Calculations on Ca3 Ga3 N5 (P-1) with r2SCAN yield a ΔH_f of -0.85 eV atom⁻¹.
Calculations on K2Ga3 (I4/mmm) with HSE06 yield a computed band gap E_g of 0.73 eV.
With r2SCAN, we obtain for Au1 Ti3 (Cmcm) a bulk modulus K of 135 GPa.
Calculations on As2 H1 Li1 O8 Ti1 (Pc) with r²SCAN+U yield a V/N of 11.7 Å³/atom.
Calculations on Cl7 In3 Pb2 (Cmc21) with r2SCAN yield a V/N of 32.6 Å³/atom.
Calculations on CuPt-ordered GaAlAs2 (R3m) with PBEsol, with HSE06's band energies yield an electron weighted mobility μ_w (mobility × DOS mass^(3/2)) of 150 cm²/Vs, a weighted hole mobility μ(m*_DOS/m_e)^(3/2) of 130 cm²/Vs, a μ_p in the basal plane of a uniaxial (tetragonal, trigonal or hexagonal) crystal of 300 cm²/Vs, an electron mobility along the c axis of a tetragonal, trigonal or hexagonal crystal of 3500 cm²/Vs and an ambipolar mobility of 511 cm²/Vs.
With Meep, on r²SCAN, we obtain for Sn3 Te3 Y10 (P-62m) an ER of the wire-grid polarizer (WGP) at 193 nm of 19.9 dB and a transmittance of the wire-grid polariser at a wavelength of 193 nm of 30 %.
Calculations on L10 MnGa (P4/mmm) with vdW-DF-cx yield a V/N of 12.9 Å³/atom.
With r2SCAN, we obtain for CaPbZr2O6 (Pmc21) a magnetization M of 0.00 μB/atom.
Calculations on Ba2 O9 Ti5 (P4/mmm) with r²SCAN+rVV10 (remark: the magnetic order is undecided) yield a maximum local moment m_max of 0.33 μB, a μ_0M_s of 0.02 T, an abs(P(E_F)) of 35 % and a FM stabilisation energy against the most favourable competing order of -3 meV per magnetic atom.
Calculations on the (011) surface of TiCu3 (Pmmn) with r2SCAN yield an electron work function of 4.74 eV.
Calculations on N8 Sc5 Zr3 (R-3m) with phonons alone in r²SCAN, at 300 K yield an electron MFP at room temperature from r²SCAN of 11.3 nm.
Calculations on TiW5 (Cmmm) with r2SCAN yield a density ρ of 16.91 g/cm³, a ΔE vs. competing phases of 34 meV per atom, an atomisation energy per atom of 7.46 eV atom⁻¹ and a Fermi-level density of states of 0.50 per eV per atom.
Calculations on Br1 Cd1 S2 Sb1 (C2/m) with HSE06 yield a computed band gap E_g of 2.33 eV.
Calculations on paraelectric tin hypothiodiphosphate with perturbation theory (r²SCAN) yield an ε_∞ used in AMSET of 7.8.
With r²SCAN, of the electrons alone, at long wavelengths, we obtain for Ga2 S2 Te1 (I41md) an optical anisotropy Δn of 0.075 and a refractive index (RI) of 2.452.
With Boltzmann equation in r²SCAN, we obtain for Cr3 Mg2 S8 Y1 (R-3m) (remark: without scattering by spins) a κ_ph anisotropy ratio (max/min, 300 K, r2SCAN-BTE) of 1.09, a 300 K lattice thermal conductivity (LTC) in the lowest-κ direction from r2SCAN Boltzmann transport calculations of 11.24 W/(m K) and an average lattice thermal conductivity at room temperature (r2SCAN) of 11.59 W/(m K).
With Boltzmann equation in r²SCAN, with Mg's mass set to 112.4, we obtain for Mg3 Mn1 Te4 (P-4m2) (temperature: 300, grain: 50, mass of: Mg, mass: 112.4) an average phonon linewidth-to-frequency ratio at room temperature from the r2SCAN Boltzmann transport equation with the mass of one element modified of 1.20 %, an off-diagonal share of the phonon thermal conductivity at room temperature from r2SCAN Boltzmann transport with one atomic species assigned a different mass of 1.07 %, a r2SCAN BTE 4ph share of heat-carrying phonon scattering at room temperature with mass substitution on one element of 17.9 % and a mean free path above which phonons carry half of the heat at room temperature (Boltzmann transport equation, r²SCAN, altered mass for one element) of 166.2 nm.
With r²SCAN+rVV10, we obtain for Cd1 S4 Sn1 Tl2(110) surface (I-42m) (remark: may be polar) a γ_surf of 0.74 J m⁻².
With the Wannier-Mott model (on r²SCAN's masses and permittivity), we obtain for CaMo5O8 (P21/c) (remark: by the Wannier-Mott model) a computed exciton binding energy included in the optical gap of 0.04 eV.
Calculations on Cu2 S1 Si1 Te2 (Cmc21) (temperature: 300, mass of: S, mass: 79.0) with Boltzmann equation in r²SCAN, with S's mass set to 79 yield a κ_l,avg (300 K, BTE, r2SCAN, mass of one element modified) of 4.40 W/(m K), a largest principal value of the r2SCAN BTE lattice thermal conductivity tensor at room temperature with the mass of one element artificially altered of 4.59 W/(m K), a κ_lat along the lowest-conductivity axis (T = 300 K, BTE, r²SCAN, mass of one atomic species changed) of 4.23 W/(m K), a lattice thermal conductivity anisotropy κ_max/κ_min at room temperature with one element's mass changed (BTE, r2SCAN) of 1.09, an orientationally averaged lattice thermal conductivity κ_l at room temperature with monoisotopic elements and mass substitution on one species (Peierls–Boltzmann equation, r2SCAN) of 4.46 W/(m K) and an average phonon linewidth-to-frequency ratio at room temperature from the r2SCAN Boltzmann transport equation with the mass of one element modified of 1.86 %.
With r2SCAN, we obtain for Mo1 Zn7 (Fm-3m) a magnetization M of 0.00 μB/atom.
Calculations on I6 Na2 Rb1 Y1 (C2) with r²SCAN+rVV10 yield a computed band gap E_g of 3.57 eV.
With r²SCAN+U, with HSE06's ε∞, we obtain for Fe1 Li4 O7 Si2 (Cc) a maximum electromechanical coupling coefficient k_t² of 12.6 %, a largest g_33 over all crystal orientations of 154.8 mV m/N, a maximum energy harvesting figure of merit e31,f²/ε of 14.2 GPa and a largest squared coupling factor of the thickness-shear mode of 16.0 %.
With strained cells' stresses (r²SCAN+rVV10), we obtain for Ag1 Ga1 Mg2 Se4 (I-42m) a longitudinal modulus C_L as entered in AMSET of 78 GPa.
Calculations on Mn3 Ru1 (Cmcm) with r2SCAN yield a V/N of 13.9 Å³/atom.
With r²SCAN+rVV10, we obtain for Ca1 Cd1 S1 Se1 (P3m1) a ΔH_f of -1.44 eV atom⁻¹.
With r2SCAN, we obtain for Ni6 Ti1 W1 (Pmm2) a v_F (rms) of 2.55 10⁵ m/s, an unscreened plasma frequency along a of 3.66 eV, a Drude plasma frequency for E ∥ b of 3.35 eV and a plasma energy along the c direction of 2.68 eV.
Calculations on Sc3Ni2Zn3 (P-62m) with phonons alone in r²SCAN, at 300 K yield an electron λ_mfp (300 K, r2SCAN, any SOC correction applied) of 3.6 nm and a ρ_ph(300 K) of 48.11 μΩ cm.
With Boltzmann equation in the hybrid HSE06, we obtain for antifluorite sodium telluride (temperature: 300) a phonon ⟨Γ/ω⟩ at room temperature (HSE06, BTE) of 2.45 %.
With r2SCAN, we obtain for Ba1 Bi1 Lu1 O6 Sr1(001) surface (Pc) a γ_surf of 1.09 J m⁻².
Calculations on Ba1 Ca1 Sn1 (Pnma) (temperature: 900, bands: hse06, carriers: electrons, doping: 19) with AMSET without the carriers' screening of phonons (r²SCAN's bands fitted to HSE06's, with spin-orbit coupling) yield an n-type carrier mobility at 900 K computed with AMSET of 26 cm²/Vs, an electron drift mobility along the second-best axis at T = 900 K from AMSET of 14 cm²/Vs, a polar optical phonon (POP) fraction of intrinsic electron scattering at 900 K of 94 %, an electron POP scattering rate at 900 K (undoped crystal) of 156.9 per ps, an electron drift mobility μ computed using AMSET at a carrier density of 10¹⁹ cm⁻³ and 900 K of 25 cm²/Vs and an electrical conductivity at an electron concentration of 10¹⁹ cm⁻³ and 900 K (AMSET) of 44 S/cm.